Q: What does PET-MAD-S 1.6 (machine-learned potential) give for Br substituting for Te (site 2 of 2) in ScTe (P63/mmc) (1 in 16)?
A: The substitution energy is 0.5 eV.

Q: What does r2SCAN meta-GGA give for the (11-20) surface of MgCd3STe3 (R3m) (4.5 Å film)?
A: The calculated lowest direct bandgap is 2.648 eV.

Q: What does DFT (PBEsol) give for monoclinic Cr<sub>3</sub>Ni<sub>3</sub>C<sub>2</sub>N<sub>2</sub> (Cm)?
A: The mean Cr–neighbor distance (4 nearest neighbors) is 1.983 Å and the mean Ni–neighbor distance (4 nearest neighbors) is 2.020 Å.

Q: What does r2SCAN meta-GGA give for the (10-10) surface of hexagonal Hf<sub>6</sub>AgSb<sub>2</sub> (P-62m) (20.0 Å thick)?
A: The average nearest-neighbor distance is 2.855 Å, the extent of the slab's atomic coordinates along the surface normal is 18.25 Å and the min. internuclear distance is 2.702 Å.

Task: estimate the r2SCAN+SOC result for the (110) surface of tetragonal LaScZn<sub>2</sub> (P4/mmm) (9.7 Å thick).
Answer: E<sub>surf</sub> 1.0 J m-2

Q: What does DFT (PBEsol) give for the (010) surface of monoclinic Pd<sub>5</sub>Al<sub>6</sub> (C2/m) (12.6 Å thick)?
A: The calculated band gap is 0.0 eV.

Task: estimate the r2SCAN meta-GGA result for a Pd<sub>Mg</sub><sup>0</sup> center in tetragonal ordered Mg<sub>0.5</sub>Zn<sub>0.5</sub>Pd (P4/mmm) (32-atom simulation cell).
Answer: average displacement of first-nearest-neighbor atoms away from the defect site -0.014 Å and maximum host-atom displacement Δr<sub>max</sub> 0.141 Å

Task: estimate the r2SCAN+rVV10 result for a Pt<sub>Te</sub> center (6-fold site) in rhombohedral Te<sub>4</sub>O<sub>9</sub> (R-3) (substituted fraction x = 1/8).
Answer: total spin magnetic moment of the cell 1.999 μ_B and largest local magnetic moment (spin contribution) 0.551 μ_B